{"compound": "Pt₂RhMg₃", "space_group": "P4/mmm, No. 123", "method": "r2SCAN", "nearest neighbours (Mg–Rh) [Å]": 2.66, "nearest neighbours (Mg–Pt) [Å]": 2.71}
{"compound": "MgCuO₂", "space_group": "Cmmm, No. 65", "method": "r2SCAN+U", "nearest neighbours (Cu–O) [Å]": 1.86, "nearest neighbours (Mg–O) [Å]": 2.01}
{"compound": "MoRhPdPt", "space_group": "P4mm", "method": "r2SCAN", "nearest neighbours (Mo–Rh) [Å]": 2.65, "nearest neighbours (Mo–Pt) [Å]": 2.75, "nearest neighbours (Pd–Pd) [Å]": 2.75}
{"compound": "Al₆Zn₃Ca₂", "space_group": "P6̄2m, No. 189", "method": "r2SCAN", "nearest neighbours (Zn–Al) [Å]": 2.51, "nearest neighbours (Ca–Zn) [Å]": 3.21}
{"compound": "PdNi₁₂Fe₃", "space_group": "P4/mmm, No. 123", "method": "r2SCAN", "nearest neighbours (Fe–Ni) [Å]": 2.45, "nearest neighbours (Ni–Ni) [Å]": 2.47, "nearest neighbours (Ni–Pd) [Å]": 2.51}
{"compound": "LuRbGeSe₃", "space_group": "P2₁/m, No. 11", "method": "r2SCAN+rVV10", "nearest neighbours (Ge–Se) [Å]": 2.44, "nearest neighbours (Lu–Se) [Å]": 2.76, "nearest neighbours (Rb–Se) [Å]": 3.41}
{"compound": "CdTmCsBr₆", "space_group": "P312, No. 149", "method": "r2SCAN+rVV10", "nearest neighbours (Tm–Br) [Å]": 2.75, "nearest neighbours (Cd–Br) [Å]": 2.78, "nearest neighbours (Cs–Br) [Å]": 3.56}
{"compound": "Pt₈Pd", "space_group": "I4/mmm, No. 139", "method": "r2SCAN", "nearest neighbours (Pd–Pt) [Å]": 2.78, "nearest neighbours (Pt–Pt) [Å]": 2.78}